Simulation summary

Ta diffusion along the Σ7 (21-30)[0001] symmetric tilt grain boundary in hcp Ru / DFT (PBEsol) (remark: the same calculation in r2SCAN missed its lab check) / ΔE_sub of Ta relative to the most stable Ta state there 0.00 eV / E(Ta_Ru + V_Ru pair) − E(most stable Ta state there) 1.36 eV / Ta interstitial(cy) energy relative to the Ta ground-state configuration there 1.18 eV